Simulation summary

With r²SCAN+rVV10 with HSE06 band edges, we obtain for hexagonal Ti (10-10) on a rhombohedral ScBO3 (10-14) substrate (remark: this method failed a lab check: a barrier's change between two metals on one substrate) an electron barrier of 1.55 eV and a hole barrier of 4.77 eV.

Calculations on an Y2C contact to AlN (10-10) with r²SCAN with HSE06 band edges (remark: this method failed its lab check) yield an electron barrier of 2.37 eV and a hole barrier of 3.23 eV.

With r²SCAN+rVV10 with HSE06 band edges, we obtain for Cu (111) on an AlF3 (01−12) substrate an electron barrier of 2.08 eV.

Calculations on cubic Li (111) on a hexagonal WSe2 (0001) substrate with r²SCAN+rVV10 with HSE06 band edges (remark: this method failed a lab check: a barrier's change between two metals on one substrate) yield an electron barrier of 0.40 eV and a hole barrier of 1.01 eV.

Calculations on a Nb5Si3 contact to GaAs (100) with r²SCAN with HSE06 band edges (remark: this method failed its lab check) yield an electron barrier of 0.17 eV and a hole barrier of 1.06 eV.

With r²SCAN with HSE06 band edges, we obtain for a NiP contact to c-BN (110) (remark: this method failed its lab check) an electron barrier of 2.85 eV and a hole barrier of 2.93 eV.

With r²SCAN with HSE06 band edges, we obtain for AuPb2 on AlGaAs2(110) (remark: this method failed its lab check) an electron barrier of 1.08 eV and a hole barrier of 0.66 eV.

Calculations on hexagonal Ti2AlN (0001) on a hexagonal BeO (10-10) substrate with r²SCAN+rVV10 with HSE06 band edges (remark: this method failed a lab check: a barrier's change between two metals on one substrate) yield an electron barrier of 4.47 eV and a hole barrier of 5.13 eV.

Calculations on a PdGa5 contact to AlP (001) with r²SCAN with HSE06 band edges (remark: this method failed its lab check) yield an electron barrier of 0.76 eV and a hole barrier of 1.50 eV.

With r²SCAN+rVV10 with HSE06 band edges, we obtain for Cu(111) on MgF2(100) (rutile structure) an electron barrier of 2.75 eV.

With r²SCAN with HSE06 band edges, we obtain for a TaN contact to Si (100) (remark: this method failed its lab check) an electron barrier of 0.64 eV and a hole barrier of 0.48 eV.

Calculations on cubic Rh (100) on a cubic SrSe (100) substrate with r²SCAN+rVV10 with HSE06 band edges (remark: this method failed a lab check: a barrier's change between two metals on one substrate) yield an electron barrier of 0.87 eV and a hole barrier of 2.07 eV.